{"formula": "SnSeS", "case": "sheet", "xc": "WC", "remark": "doubtful: it includes the strain energy of another functional's geometry", "mixing enthalpy ΔH_mix with respect to SnS2 and SnSe2 in the same 2D structure [meV atom⁻¹]": 5.935}